Computed values

crystal & symmetry & theory & volume [Å³ per atom] \\
\hline
triclinic (S$_2$N$_2$)(SF$_2$)$_2$ & P-1 & r²SCAN+D4 & 16.9 \\
hexagonal ThMnCo$_4$ & P-6m2 & r2SCAN & 14.7 \\